First-principles data

orthorhombic Ge1 La5 Sn2 (Pbam) | DFT-r2SCAN | resistivity × MFP, worst axis: 98.9 ×10⁻¹⁶ Ω m² | transport spin polarization: 28 %
TiPt9Al2 (P4/mmm) | DFT-r2SCAN | EFG Vzz (Ti): 0.29 ×10²¹ V/m² | asymmetry parameter η of the Ti EFG tensor: 0.00 | unsigned quadrupole coupling constant (QCC) of Ti: 1.75 MHz | position of the highest-frequency peak in the titanium NQR spectrum: 0.376 MHz | EFG Vzz (Al): 0.07 ×10²¹ V/m² | asymmetry parameter η of the Al EFG tensor: 0.00
hexagonal Ag1 In1 La1 (P-62m) | DFT-r2SCAN | absorptive part of the interband relative permittivity at 3 eV: 11 | absorptive part of the interband relative permittivity at 5 eV: 5.4
Na3InPa2Te6 (C2/m) | r2SCAN+rVV10 | E_f: -0.98 eV per atom